Computed values

SevenNet-0 (machine-learned potential) predicts that Cr3Si-type Nb3Sb has a bulk modulus of 184 GPa.
PET-OMat-S (machine-learned potential) predicts that Cs3LaLu2S6 (space group C2/m, #12) has a bulk modulus of 40 GPa.
MACE-MPA-0 (machine-learned potential) gives NiAgAl2 (space group R-3m, #166) a bulk modulus of 101 GPa.
SevenNet-l3i5 (machine-learned potential) predicts that ScIn2GaO6 (space group P-6m2, #187) has a bulk modulus of 152 GPa.
PET-MAD-S 1.6 (machine-learned potential) predicts that In2CS (space group P3m1, #156) has a bulk modulus of 71 GPa.
LDA gives ordered Sn0.25Si0.75C (space group P-43m, #215) a bulk modulus of 203 GPa.
PBE predicts that ordered Mg0.5Zn0.5Se (space group P6_3mc, #186) has a bulk modulus of 51 GPa.
MACE-MPA-0 (machine-learned potential) predicts that Sn2Ge2TeSe3 (space group Cm, #8) has a bulk modulus of 26 GPa.
PET-OMat-S+D3(BJ) (machine-learned potential) gives ordered Al0.75Ga0.25As (space group P-43m, #215) a bulk modulus of 71 GPa.
SevenNet-0 (machine-learned potential) gives MgZnIn4S8 (space group F-43m, #216) a bulk modulus of 62 GPa.
PET-MAD-S 1.6 (machine-learned potential) gives AgMg2GaSe4 (space group Pmn2_1, #31) a bulk modulus of 50 GPa.
MACE-MPA-0+D3(BJ) (machine-learned potential) gives MgSn3O4 (space group Amm2, #38) a bulk modulus of 43 GPa.